Computed values

Formula; Space group; Case; Functional; Remark; Defect formation energy [eV]
Bi3Te2Se; P3m1; neutral Bi-on-Se antisite (3-fold site), 36-atom cell, from the pure elements; PBE+D4; doubtful: it includes the strain energy of another functional's geometry; 0.91
t-hafnium(IV) oxide; -; neutral Hf-site vacancy, 24-atom supercell, Hf-rich conditions; r²SCAN; -; 17.11
Cs4LiFeBr8; P4/mmm; neutral Cs-site vacancy, supercell size: 28 atoms, reference: pure elements; MACE-MPA-0 (machine-learned potential); -; 4.11
ordered PbS0.5Se0.5; R-3m; neutral Se-on-S antisite, supercell size: 28 atoms, reference: pure elements; LDA; -; 0.22